Simulation summary

Y₂Zn₁₆Al [R3m, rhombohedral]
functional: r2SCAN
rigidity modulus: 67 GPa
elastic modulus (E): 162 GPa

Ca₃GeSe₂S₂ [Cc, monoclinic]
functional: r2SCAN
rigidity modulus: 31 GPa
elastic modulus (E): 75 GPa

hexagonal antiperovskite Ba₃SbN [P6₃/mmc, hexagonal]
functional: r2SCAN
rigidity modulus: 13 GPa
elastic modulus (E): 34 GPa

Pt₁₅TcS₁₆ [C2/m, monoclinic]
functional: r2SCAN
rigidity modulus: 50 GPa
elastic modulus (E): 134 GPa